Computed values

We ran r2SCAN+rVV10 on Y$_2$S$_3$ in R$\bar{3}$c, #167 (nonmagnetic calculation) and found that its calculated least direct gap is 3.04 eV. As measured, Y2S3 (monoclinic, P21/m) has a band gap of 2.58 eV.